{"compound": "lone Pt atom on a substrate-free pristine 1H-WSe2 single layer", "method": "rev-vdW-DF2 on r²SCAN+rVV10 geometries", "remark": "not checked against measurements", "ΔE‡ for passage through the sheet, relative to the landing site [eV]": 2.58}
{"compound": "isolated Mg atom on substrate-free 1T-TiS2 single layer with a cross-layer S vacancy pair on nearest-neighbour top and bottom sites", "method": "r²SCAN+rVV10", "remark": "not checked against measurements; the empty opening is metastable; assumes that the spin changes freely", "ΔE‡ for passage through the sheet, relative to the landing site [eV]": 1.33}
{"compound": "one Hf atom on a perfect, vacancy-free 1T-SnS2 ML sheet (freestanding)", "method": "r²SCAN+rVV10", "remark": "not checked against measurements; a trap on the path costs more to leave; assumes that the spin changes freely", "ΔE‡ for passage through the sheet, relative to the landing site [eV]": 1.44}
{"compound": "one W atom adsorbed on 6% biaxially tensile-strained free-standing pristine monolayer 1H-MoS2", "method": "r²SCAN+rVV10", "remark": "not checked against measurements; assumes that the spin changes freely", "ΔE‡ for passage through the sheet, relative to the landing site [eV]": 2.49}
{"compound": "one Na atom on free-standing graphene with a Stone-Wales defect", "method": "rev-vdW-DF2 on r²SCAN+rVV10 geometries", "remark": "not checked against measurements", "ΔE‡ for passage through the sheet, relative to the landing site [eV]": 8.21}
{"compound": "one Ru atom on free-standing pristine monolayer 1T-PtSe2", "method": "HSE06+rVV10 on r²SCAN+rVV10 geometries", "remark": "not checked against measurements; may not be converged; a trap on the path costs more to leave", "ΔE‡ for passage through the sheet, relative to the landing site [eV]": 0.63}
{"compound": "one Li atom on free-standing pristine monolayer 1H-WSe2, at 4% biaxial tension", "method": "HSE06+rVV10 on r²SCAN+rVV10 geometries", "remark": "not checked against measurements", "ΔE‡ for passage through the sheet, relative to the landing site [eV]": 2.24}
{"compound": "one Ag atom on free-standing pristine graphene, at 2% biaxial tension", "method": "r²SCAN+rVV10", "remark": "not checked against measurements", "ΔE‡ for passage through the sheet, relative to the landing site [eV]": 10.95}
{"compound": "one Mo atom on free-standing monolayer 1H-MoS2 with two S vacancies, one in each face and as close as they can be, at 6% biaxial tension", "method": "RPBE on r²SCAN+rVV10 geometries", "remark": "not checked against measurements; assumes that the spin changes freely; leaving the opening costs more", "ΔE‡ for passage through the sheet, relative to the landing site [eV]": 1.18}
{"compound": "Cr adatom on free-standing 1H-phase MoS2 monolayer with three missing S columns about a single ring", "method": "r²SCAN+rVV10", "remark": "not checked against measurements; assumes that the spin changes freely; leaving the opening costs more", "ΔE‡ for passage through the sheet, relative to the landing site [eV]": 1.40}
{"compound": "one Rh atom on free-standing graphene with a six-atom hole (one ring) whose 6 rim atoms each carry one F", "method": "rev-vdW-DF2 on r²SCAN+rVV10 geometries", "remark": "not checked against measurements; a trap on the path costs more to leave", "ΔE‡ for passage through the sheet, relative to the landing site [eV]": 1.50}
{"compound": "lone Ti atom on a substrate-free pristine 1H-MoS2 single layer", "method": "HSE06+rVV10 on r²SCAN+rVV10 geometries", "remark": "not checked against measurements; assumes that the spin changes freely", "ΔE‡ for passage through the sheet, relative to the landing site [eV]": 1.76}